Computed values

RuPdAl2 in P4/mmm, tetragonal; r2SCAN; volume: 13.5 Å3/atom